First-principles data

According to HSE06 on r2SCAN geometries, an O atom (bonded to 1 Ga and 3 Zn; 2.73 Å from the defect) at an O vacancy (charge 0; the missing O was bonded to 1 In, 1 Ga and 1 Zn; nearest metals In at 1.4 Å, Ga at 1.6 Å, Zn at 2.3 Å, Zn at 2.8 Å and Zn at 3.0 Å) in amorphous InGaZnO₄ (remark: such values missed their lab check; a learned potential made the glass; the sign means little, as η is near 1) has a ¹⁷O QCC (C_Q) of -2.49 MHz.